Simulation summary

rev-vdW-DF2 predicts that the reaction (CH3)2NNH2* → N(CH3)2* + NH2* on Mo(110) precovered with 10.7 F per nm² (1.12 nm² cell) (remark: the layer has a lower arrangement that the search missed; the layer rearranges into a higher form than its reference, and a lower one may exist) has a breaking N–N bond length in the transition state of 1.90 Å, a modulus of the imaginary harmonic frequency of the transition structure on a rigid slab of 456 cm⁻¹, a Q_ads^TS (Bader, net) of -0.06 e and a zero-point vibrational energy correction to the forward reaction barrier of -0.13 eV.